r2SCAN+rVV10 predicts that glassy hafnium zirconium oxynitride (Hf0.65Zr0.35ON0.667) (remark: a learned potential made the glass) has a volumetric mass density of 8.419 g cm⁻³, an E of 159 GPa, an average cation coordination of 6.05, an average bond distance of 2.143 Å and an energy of formation of -2.85 eV/atom.